gaseous Sc(NH2)2, name: diamidoscandium | ωB97M-V//ωB97X-D3(BJ) | scandium 4s content of the orbital containing the added electron in the relaxed negative ion 61 % | scandium 3d content of the orbital containing the added electron in the relaxed negative ion 15 % | residual weight of the relaxed anion's extra-electron orbital after projecting out the occupied free-atom shells 19 % | r_rms of the extra electron's orbital in the relaxed anion 2.6 Å
gaseous ScF3, name: scandium trifluoride | ωB97M-V//ωB97X-D3(BJ) | scandium 4s content of the orbital containing the added electron in the relaxed negative ion 44 % | scandium 3d content of the orbital containing the added electron in the relaxed negative ion 30 % | residual weight of the relaxed anion's extra-electron orbital after projecting out the occupied free-atom shells 25 % | r_rms of the extra electron's orbital in the relaxed anion 2.2 Å
gaseous ScCp, name: (cyclopentadienyl)scandium | ωB97M-V//ωB97X-D3(BJ) | scandium 4s content of the orbital containing the added electron in the relaxed negative ion 76 % | residual weight of the relaxed anion's extra-electron orbital after projecting out the occupied free-atom shells 21 % | r_rms of the extra electron's orbital in the relaxed anion 2.9 Å
gaseous Sc(OH)2, name: dihydroxoscandium | ωB97M-V//ωB97X-D3(BJ) | scandium 4s content of the orbital containing the added electron in the relaxed negative ion 66 % | scandium 3d content of the orbital containing the added electron in the relaxed negative ion 15 % | residual weight of the relaxed anion's extra-electron orbital after projecting out the occupied free-atom shells 17 % | r_rms of the extra electron's orbital in the relaxed anion 2.6 Å